Computed values

r2SCAN+rVV10 run on cation-codoped polar orthorhombic ZrO₂ containing Ga (12.5% of cation sites) and Ta (12.5% of cation sites), zero external stress, random alloy modelled by one Zr₂₄Ga₄Ta₄O₆₄ SQS finished: mean Born effective charge of Ga = 3.60 e, mean Born effective charge of Zr = 5.37 e, mean Born effective charge of Ta = 6.24 e, mean Born effective charge of O = -2.63 e
harmonic transition-state theory on optB88-vdW//rev-vdW-DF2 run on loss of one O atom from adsorbed IrO(CH₂CHCHCH₂) to the Ir(111) surface, leaving Ir(CH₂CHCHCH₂)* and O* (remark: the same calculation in rev-vdW-DF2 missed its lab check on barriers) finished: log10 of the forward rate constant in s⁻¹ (200 °C) = 8.5, log10 of the forward rate constant in s⁻¹ (300 °C) = 9.3, log10 of the forward rate constant in s⁻¹ (400 °C) = 9.9, log10 of the backward rate constant in s⁻¹ (300 °C, per site at unit coverages) = 8.3
r²SCAN run on amorphous Ga-Zn-O with Ga:Zn = 1:2, O atom (bonded to 3 Zn; 3.13 Å from the defect) at interstitial H (charge -1; as H on metal; nearest metals Ga at 1.6 Å, Zn at 1.8 Å, Zn at 2.8 Å, Ga at 2.9 Å and Ga at 2.9 Å) (remark: such values missed their lab check; a learned potential made the glass; usually not the lowest form at this charge) finished: quadrupole coupling C_Q of ¹⁷O = 2.82 MHz, field-gradient asymmetry η = 0.20
RPBE//r2SCAN+rVV10 run on pristine TiN(100), reaction OctSH → C8H17S* + H* (by S-H scission, with the H going to the surface's N; OctSH = 1-octanethiol), A = 1.78 nm² per cell (remark: not checked against measurements) finished: reaction energy (from the separated reactants to the adsorbed products) = 0.58 eV
ωB97M-V/SMD//B3LYP-D4 run on the first intermediate in the aqueous cleavage of the Si-N bond of Si(OH)2-NH in the ring Si(OH)2NH(SiH2NH)2 (a cluster model of silicon nitride) by HF with H3O⁺, 3 further explicit waters, etchant at 1 mol/L, its parts already together, associative path; at this point: adduct finished: Si-N Wiberg bond order (bond to the leaving group) = 0.42, intrinsic atomic orbital charge on the central Si = 1.85 e, intrinsic atomic orbital charge on the leaving N = -0.95 e, Si-F Wiberg bond order (new bond) = 0.51
HSE06 (partly with r2SCAN force constants) + T-matrix and Boltzmann transport run on wurtzite aluminium nitride, vacancy on the Al sublattice, 1×10²⁰ cm⁻³ of defects in the -3 charge state, neglecting phonon-carrier scattering (remark: the same calculation in r2SCAN missed its lab check on dopants that give free carriers; the defect's scattering is probably a little low; a lower structure may have been missed; this charge state may not be the stable one) finished: lattice thermal conductivity at 300 K (perpendicular to c) = 139 W/(m K), lattice thermal conductivity at 300 K (along c) = 130 W/(m K)
rev-vdW-DF2 run on Cu(cyclo-CH₂CH₂CHCHCH₂CHCHCH)* → Cu* + cyclo-CH₂CH₂CHCHCH₂CHCHCH* on Cu(111) (remark: this method missed its lab check; DFT didn't follow the whole path) finished: activation barrier from the adsorbed reactant = 0.72 eV
r²SCAN run on amorphous InGaZnO₄ generated with a cooling rate of 270 K/ps, In atom (bonded to 6 O at 2.06 to 2.35 Å), defect-free quenched configuration #2 (remark: such values missed their lab check, which had only other elements; a learned potential made the glass) finished: quadrupole coupling C_Q of ¹¹⁵In = -240 MHz, field-gradient asymmetry η = 0.81
optB88-vdW//rev-vdW-DF2 run on Si₂(a) → 2 Si(a) step on an Al₃Ti(110) slab with Al termination (remark: the same calculation in rev-vdW-DF2 missed its lab check) finished: activation barrier from the adsorbed reactant = 0.26 eV
PBE0-D3(BJ)//ωB97X-D3(BJ) run on gas-phase dissociative electron attachment e⁻ + Zn(allyl)2 → Zn(allyl)⁻ + allyl (remark: not checked against measurements) finished: thermochemical threshold energy at 0 K = 1.06 eV
HSE run on beta-trisilicon tetranitride, Hᵢ, charge state -1 (remark: its small supercell probably lowers the symmetry) finished: on-site force constant of H (softest direction) = 7.5 eV/Å², on-site force constant of H (intermediate direction) = 11.5 eV/Å², on-site force constant of H (stiffest direction) = 15.2 eV/Å²
ωB97M(2)//PBE0-D3(BJ) run on gas-phase reaction InCl2(NEt2) → InHCl2 + EtN=CHMe (remark: not checked against measurements) finished: activation enthalpy at 298 K (one step) = 142.5 kJ/mol
r²SCAN run on diamond-cubic germanium (space group Fd3̄m, no. 227), Rh_Ge, net spin moment: 0 μB for charge +1, 1 μB for charge 0 (remark: such energies were too low in their lab check) finished: vertical emission energy if radiative (electron capture at charge +1) = 0.31 eV, vertical photoionization energy (electron release from charge 0) = 0.35 eV, vertical emission energy if radiative (hole capture at charge 0) = 0.10 eV, vertical photoionization energy (hole release from charge +1) = 0.14 eV
rev-vdW-DF2 run on O atom transfer from adsorbed CO₂ to the Al-terminated Al₃Ta(110) surface, leaving CO* (remark: the saddle has no imaginary mode on a rigid slab) finished: O-C distance in the transition state (breaking bond) = 1.52 Å, net Bader charge on the adsorbate in the transition state = -1.90 e, zero-point correction to the forward barrier = -0.04 eV
transition-state theory with Eckart tunneling on ωB97M-V//ωB97X-D3(BJ) run on bimolecular gas-phase abstraction step CH₃ + Al(C₂H₅)₃ → CH₄ + Al(C₂H₄)(C₂H₅)₂ finished: log10 of the reaction probability per collision (100 °C, high-pressure limit) = -9.2, log10 of the reaction probability per collision (200 °C, high-pressure limit) = -8.3, log10 of the reaction probability per collision (300 °C, high-pressure limit) = -7.5, log10 of the reaction probability per collision (400 °C, high-pressure limit) = -7.0
r²SCAN run on cubic indium(III) phosphide (space group F4̄3m, no. 216), constant hydrostatic P = 8 GPa, tension ∥ [111], other σij relaxed, σ and ε referenced to the state under P alone finished: true tensile stress (at 1% tensile strain) = 1.22 GPa, true tensile stress (at 2.5% tensile strain) = 3.09 GPa, true tensile stress (at 5% tensile strain) = 6.28 GPa, true tensile stress (at 7.5% tensile strain) = 9.53 GPa, true tensile stress (at 10% tensile strain) = 12.7 GPa, true tensile stress (at 12.5% tensile strain) = 15.6 GPa